First-principles data

Zr₃InCN₃ in P4/mmm, No. 123 by PBEsol => volume 12.3 Å³/atom
SbNbS₄ in P6̄m2, No. 187, substitutional Sn on the Nb site (Sn_Nb), 1 in 4 by PBE+D3(BJ) => lattice constant a 3.478 Å, lattice constant c 11.93 Å, mean distance from the doped site to its 6 nearest neighbours 2.656 Å, change in volume per atom 3.329 %